Computed values

Compound  Space group  System  lab value  Method  Calculated bandgap energy [eV]
LaYNiCu  F-43m  (110) surface, 7.3 Å film  -  hybrid DFT (HSE06)  0.00
(100) D022 TaNi3 surface  I4/mmm, no. 139  5.4-Å-thick slab  -  vdW-DF2  0.00
AlIn2GaTeSeS2  Pm  -  -  DFT (PBEsol)  0.88
(10-10) PtPd3Te8 surface  P-3m1, no. 164  3.5-Å-thick slab  -  hybrid DFT (HSE06)  0.53
Ba3SrTa2O9  P-3m1, no. 164  -  -  DFT (PBEsol)  3.46
(0001) Fe7Co2 surface  P-3m1, no. 164  7.3-Å-thick slab  -  r2SCAN+rVV10  0.00
ScZrRh2  Fm-3m  (110) surface, 9.1 Å film  -  HSEsol  0.00
(101) MoGeSi surface  P4/nmm, no. 129  12.4-Å-thick slab  -  DFT (PBEsol)  0.00
(110) Nb4Mo surface  I4/m, no. 87  10.3-Å-thick slab  -  hybrid DFT (HSE06)  0.00
(100) PdAgF4 surface  C2/m, no. 12  7.1-Å-thick slab  -  hybrid DFT (HSE06)  0.00
(111) RhNi3 surface  Pm-3m, no. 221  6.2-Å-thick slab  -  HSEsol  0.00
(110) lanthanum antimonide surface  P4/mmm, no. 123  8.8-Å-thick slab  bulk LaSb (NaCl type, Fm-3m): band gap 0 eV (a metal, no gap)  hybrid DFT (HSE06)  0.00
(110) RuOsTe4 surface  P2/m, no. 10  6.4-Å-thick slab  -  DFT (r2SCAN)  0.00
Sc2Zr2O7  C2/m  -  -  HLE17  4.62
(100) CrAl surface  P4/nmm, no. 129  11.9-Å-thick slab  -  HSEsol  0.00
InGaAs2  I-42d, no. 122  -  Ga0.5In0.5As (alloy): band gap 0.8 eV (polycrystal, 100 K, direct, n = 5e16 to 2.5e18 cm-3, photoconductivity)  hybrid DFT (HSE06)  0.74
(11-20) Hf4C2AsSe surface  P-6m2, no. 187  8.5-Å-thick slab  -  HSEsol  0.00
VFe2Ni3  P4/mmm, no. 123  -  -  optPBE-vdW  0.00
YHfNi2Al4  Amm2, no. 38  -  -  hybrid DFT (HSE06)  0.00
calcium triphosphide  -  slab cut parallel to the (110) plane, ≈11 Å thick, P → Sb substitution at the outermost P sites  -  DFT (PBEsol)  0.00
(110) Ti3Ni2 surface  P4/mmm, no. 123  8.4-Å-thick slab  -  HSEsol  0.00
BaMgGaSn2  I-4m2  (100) surface, 9.4 Å film  -  DFT (r2SCAN)  0.00
TiIrRh  P2/c, no. 13  -  -  HSEsol  0.00
YRh4Ga2Al  R-3m  (10-10) surface, 3.7 Å film  -  HSE12s  0.00